Simulation summary

Q: What does PBEsol on r2SCAN+rVV10 geometries give for a free-standing (111) film of 6 cation layers cut from polar orthorhombic (Pca21) ZrO2 (polar axis c, with 1 × (OH⁻ added on the positive face and H⁺ added on the negative face), doped with 1 Ti for Zr per 46 Å² cell, dopants in the outermost cation layer at the polarization's positive face) (remark: not checked against measurements)?
A: The solution energy with chemical potentials set by rutile TiO<sub>2</sub> and m-ZrO<sub>2</sub> is 0.063 eV per Ti.